Simulation summary

Ag1 Ca2 Si1, (010) slab, approximately 8 Å thick, indexed in the unit cell of the ordered structure by PBE → density of states within about 0.2 eV of the Fermi level 0.594 states/eV per atom